Computed values

According to r2SCAN meta-GGA, Pd₅YCaGe₂ (space group P4/mmm, #123) has a states at the Fermi level of 0.51 per eV per atom.
According to r2SCAN meta-GGA, Zn₃Ag₂Pt (space group Cmmm, #65) has a states at the Fermi level of 0.29 per eV per atom.
At the r2SCAN meta-GGA level, Sn₃Rh₆LaSi (space group P6̄m2, #187) shows a states at the Fermi level of 0.47 per eV per atom.
At the r2SCAN meta-GGA level, Pr2PdGa12 (space group P4/nbm) shows a states at the Fermi level of 0.25 per eV per atom.